Computed values

optB88-vdW run on GeSSe (Pmm2) (remark: doubtful: it relaxed to a cell whose proportions differ from the given one's by over 8%) finished: bulk modulus = 27 GPa
MACE-MPA-0+D3(BJ) (machine-learned potential) run on NbAlO4 (P2/c) finished: bulk modulus = 190 GPa
PET-OMAD-S (machine-learned potential) run on Al2IrRu3Ta2 (P4mm) finished: bulk modulus = 233 GPa
DFT (r2SCAN) run on WNbTaHfC4 (Cm) finished: bulk modulus = 318 GPa
DFT (r2SCAN) run on Ti2WCo (Cmmm) finished: bulk modulus = 177 GPa
MACE-MPA-0 (machine-learned potential) run on Ga2Cs2As2O (C2/m) finished: bulk modulus = 23 GPa
DFT (PBEsol) run on Au4Pd4Cr (I4/mmm) (remark: not the ground state) finished: bulk modulus = 183 GPa
DFT (r2SCAN) run on RhCo4SrP2 (Immm) finished: bulk modulus = 146 GPa
SevenNet-l3i5 (machine-learned potential) run on Al10IrCuCo8 (P2/m) finished: bulk modulus = 183 GPa
MACE-MPA-0 (machine-learned potential) run on Ti2TaW2Mo4 (C2/m) finished: bulk modulus = 255 GPa
SevenNet-l3i5 (machine-learned potential) run on NiPdCo3Fe5 (P4mm) finished: bulk modulus = 154 GPa
DFT (PBEsol) run on Ti2HfSi3 (C2) finished: bulk modulus = 156 GPa
DFT (PBEsol) run on Ag6YMg (C2/m) finished: bulk modulus = 94 GPa
MACE-MPA-0 (machine-learned potential) run on BiCuO3 (Pnma) finished: bulk modulus = 76 GPa
DFT (PBEsol) run on SnSi8C (Cm) finished: bulk modulus = 95 GPa
SevenNet-0 (machine-learned potential) run on HfWPd2Si2 (Pmn21) finished: bulk modulus = 197 GPa